First-principles data

Al3Mo [Immm] was studied in r2SCAN, where its CIELAB lightness L* equals 77, its a* coordinate in CIELAB color space equals -1, its CIE b* equals -1 and its CIE 1976 a,b chroma equals 1.
Lu5Si3C [P63/mcm] was studied in r2SCAN, where its CIELAB lightness L* equals 73, its a* coordinate in CIELAB color space equals -4, its CIE b* equals -3 and its CIE 1976 a,b chroma equals 5.
KNaAsSe3 [Cmcm] was studied in r²SCAN+rVV10, where its CIELAB lightness L* equals 48, its a* coordinate in CIELAB color space equals -1, its CIE b* equals -1 and its CIE 1976 a,b chroma equals 1.
Ba5InGa5 [P-6m2] was studied in r2SCAN, where its CIELAB lightness L* equals 75, its a* coordinate in CIELAB color space equals 2, its CIE b* equals 0.00 and its CIE 1976 a,b chroma equals 2.
Within r2SCAN, In3Ga [Fm-3m] is found to have a CIELAB lightness L* of 97, an a* coordinate in CIELAB color space of 0.00, a CIE b* of 0.00 and a CIE 1976 a,b chroma of 0.00.
Within r2SCAN, Y5AgAu4 [P4/mmm] is found to have a CIELAB lightness L* of 67, an a* coordinate in CIELAB color space of 10, a CIE b* of 8 and a CIE 1976 a,b chroma of 13.
Within r2SCAN, HfMoAl6 [P4/mmm] is found to have a CIELAB lightness L* of 76, an a* coordinate in CIELAB color space of 3, a CIE b* of -5 and a CIE 1976 a,b chroma of 6.
Al4IrSrSi2 [P4/mmm] was studied in r2SCAN, where its CIELAB lightness L* equals 75, its a* coordinate in CIELAB color space equals -3, its CIE b* equals 1 and its CIE 1976 a,b chroma equals 3.
Ni3FeTi8 [P4/mmm] was studied in r2SCAN, where its CIELAB lightness L* equals 81, its a* coordinate in CIELAB color space equals -3, its CIE b* equals 5 and its CIE 1976 a,b chroma equals 6.
SnLa7 [Fm-3m] was studied in r2SCAN, where its CIELAB lightness L* equals 87, its a* coordinate in CIELAB color space equals -5, its CIE b* equals 4 and its CIE 1976 a,b chroma equals 6.
Ag5Zn6Al [C2/m] was studied in r2SCAN, where its CIELAB lightness L* equals 90, its a* coordinate in CIELAB color space equals 0.00, its CIE b* equals 0.00 and its CIE 1976 a,b chroma equals 0.00.
Sc4CSe2 [Cmmm] was studied in r2SCAN, where its CIELAB lightness L* equals 61, its a* coordinate in CIELAB color space equals 5, its CIE b* equals 1 and its CIE 1976 a,b chroma equals 5.
Within r2SCAN, Al2Ag3Ca [Cmmm] is found to have a CIELAB lightness L* of 79, an a* coordinate in CIELAB color space of 2, a CIE b* of 5 and a CIE 1976 a,b chroma of 6.
Within r2SCAN, GaInAgZr [Pmmm] is found to have a CIELAB lightness L* of 78, an a* coordinate in CIELAB color space of -2, a CIE b* of -1 and a CIE 1976 a,b chroma of 3.
GaPdMg6Ba2 [R-3m] was studied in r2SCAN, where its CIELAB lightness L* equals 83, its a* coordinate in CIELAB color space equals -1, its CIE b* equals 3 and its CIE 1976 a,b chroma equals 3.
Within r2SCAN, Rh2NiHf [P4/mmm] is found to have a CIELAB lightness L* of 76, an a* coordinate in CIELAB color space of -2, a CIE b* of -8 and a CIE 1976 a,b chroma of 8.
Within r2SCAN, La6CO2N3 [C2/m] is found to have a CIELAB lightness L* of 50, an a* coordinate in CIELAB color space of -5, a CIE b* of -1 and a CIE 1976 a,b chroma of 5.
CrB-type CoTh was studied in r2SCAN, where its CIELAB lightness L* equals 83, its a* coordinate in CIELAB color space equals 0.00, its CIE b* equals 2 and its CIE 1976 a,b chroma equals 2.
Ta5HfC5 [C2/m] was studied in r2SCAN, where its CIELAB lightness L* equals 76, its a* coordinate in CIELAB color space equals -2, its CIE b* equals 2 and its CIE 1976 a,b chroma equals 3.
Within r2SCAN, Au2CuSr2 [C2/m] is found to have a CIELAB lightness L* of 77, an a* coordinate in CIELAB color space of 1, a CIE b* of 7 and a CIE 1976 a,b chroma of 7.
La6TeSe2S3 [C2/m] was studied in r²SCAN+rVV10, where its CIELAB lightness L* equals 55, its a* coordinate in CIELAB color space equals 24, its CIE b* equals 15 and its CIE 1976 a,b chroma equals 29.
Within r2SCAN, Rh2Ca2Si [C2/c] is found to have a CIELAB lightness L* of 77, an a* coordinate in CIELAB color space of -1, a CIE b* of 2 and a CIE 1976 a,b chroma of 2.
In2AuHf3 [P4/mmm] was studied in r2SCAN, where its CIELAB lightness L* equals 73, its a* coordinate in CIELAB color space equals 2, its CIE b* equals 0.00 and its CIE 1976 a,b chroma equals 2.
Rh2SiSb [Pmc21] was studied in r2SCAN, where its CIELAB lightness L* equals 76, its a* coordinate in CIELAB color space equals -3, its CIE b* equals 1 and its CIE 1976 a,b chroma equals 4.
Ca2Pt4Sn3 [Cmce] was studied in r2SCAN, where its CIELAB lightness L* equals 78, its a* coordinate in CIELAB color space equals 4, its CIE b* equals 11 and its CIE 1976 a,b chroma equals 12.
La5Ge5Si2 [C2/m] was studied in r2SCAN, where its CIELAB lightness L* equals 77, its a* coordinate in CIELAB color space equals -1, its CIE b* equals 2 and its CIE 1976 a,b chroma equals 2.
Within r2SCAN, Ga4PdSr [Cmcm] is found to have a CIELAB lightness L* of 87, an a* coordinate in CIELAB color space of 0.00, a CIE b* of 4 and a CIE 1976 a,b chroma of 4.
ZnPtPd2 [P4/mmm] was studied in r2SCAN, where its CIELAB lightness L* equals 84, its a* coordinate in CIELAB color space equals 0.00, its CIE b* equals 3 and its CIE 1976 a,b chroma equals 3.
Within r2SCAN, Al3Nb5B [P63/mcm] is found to have a CIELAB lightness L* of 80, an a* coordinate in CIELAB color space of 0.00, a CIE b* of 5 and a CIE 1976 a,b chroma of 5.
Within r2SCAN, Hf2Ni2Cu [Immm] is found to have a CIELAB lightness L* of 78, an a* coordinate in CIELAB color space of 3, a CIE b* of 0.00 and a CIE 1976 a,b chroma of 3.
GaAg2Mg2 [Cmc21] was studied in r2SCAN, where its CIELAB lightness L* equals 88, its a* coordinate in CIELAB color space equals 2, its CIE b* equals -1 and its CIE 1976 a,b chroma equals 3.
Within r2SCAN, ordered PdGa0.75Al0.25 [R3] is found to have a CIELAB lightness L* of 81, an a* coordinate in CIELAB color space of -4, a CIE b* of 5 and a CIE 1976 a,b chroma of 6.